First-principles data

Within HSE06 on r2SCAN geometries, an In atom (bonded to 6 O; 3.72 Å from the defect) at an O vacancy (charge +2; the missing O was bonded to 3 In; nearest metals In at 2.3 Å, In at 2.5 Å, In at 2.8 Å, In at 3.2 Å and In at 3.2 Å) in amorphous In-Zn-O with In:Zn = 5:1 (remark: such values missed their lab check, which had only other elements; a learned potential made the glass) is found to have a quadrupole coupling constant C_Q of ¹¹⁵In of -159 MHz.